Task: estimate the r2SCAN on r2SCAN+rVV10 geometries result for a surface Hf atom (bonded to 5 O and F, and to Cl of the adsorbate; 3.4 Å below the adsorbate-free surface's top heavy atom) beside intact adsorbed SiMe3Cl on a-HfO₂ (6.7 F/nm²) (coverage 0.84 per nm²) (remark: one small patch, and a learned potential made the glass; the surface is metastable, as it has a lower form).
Answer: Hf Bader charge (ground state) 2.63 e and final-state partial charge on Hf from Bader analysis, including the charge of the core hole 2.77 e